Simulation summary

According to r2SCAN meta-GGA, SnTa$_3$ in #123 has an avg. Bader vol. (Ta) of 17.7 Å3 and an avg. Bader vol. (Sn) of 21.0 Å3.
At the r2SCAN meta-GGA level, YO$_2$H$_2$F in #11 shows an energy above the convex hull of 0.0 meV atom⁻¹, a cohesive energy of 5.21 eV per atom and a ρ of 4.10 g/cm3.
According to r2SCAN meta-GGA, LiNi3Ge in Cmcm has a reflectivity at 450 nm of 50 %, a reflectivity at 550 nm of 59 %, a reflectivity at 633 nm of 59 % and a reflectivity at 650 nm of 60 %.
According to r2SCAN meta-GGA, Pt$_2$Pd$_5$Mg in #55 has a volume of 15.1 Å³/atom.
According to r2SCAN meta-GGA, CsBrF4 in Immm has a band-gap shift per unit pressure of -61.2 meV/GPa, a calculated slope of E$_g$ versus the natural logarithm of volume of 1.09 eV and a B of 17.8 GPa.
At the r2SCAN+U+rVV10 level, FeS$_2$O$_8$ in #12 shows a net magnetization of 0.00 Bohr magnetons per atom.
At the r2SCAN meta-GGA level, Pt$_6$PdNi$_5$ in #65 shows a net magnetization of 0.59 Bohr magnetons per atom.
At the r2SCAN meta-GGA level, IrO2 in Pa-3 shows a logarithmic volume derivative of the magnetic moment of 3.32 and a B of 319 GPa.